Calculated properties

| compound | space group | functional | long-wavelength index of refraction | high-frequency dielectric constant ε∞ | RI at 589 nm | double refraction at long wavelengths | birefringence at 589 nm | Abbe coefficient |
|---|---|---|---|---|---|---|---|---|
| TlY2F7 (thallium yttrium fluoride) | #65 | r²SCAN shifted to the HSE06 gap | 1.56 | 2.44 | 1.58 | 0.009 | 0.009 | 55 |